Computed values

We ran rev-vdW-DF2//r2SCAN+rVV10 on initially bare amorphous Al2O3, after replacing 2.7 O per nm² by 2 Br each (1.11 nm² cell) (remark: a rebuilt layer, which a real surface needn't reach; one patch of a glass that a learned potential made) and found that its ΔV_vac relative to the unmodified surface, referenced to the bulk-like potential in the slab interior is 0.57 eV.